DFT results

According to PBEsol, a neutral missing vanadium atom in Ca<sub>2</sub>VO<sub>3</sub> (Immm, No. 71) (simulation box of 36 atoms) has a theoretical largest energy gap near the Fermi level of 0.818 eV and a theoretical HOMO-LUMO gap of 0.000 eV.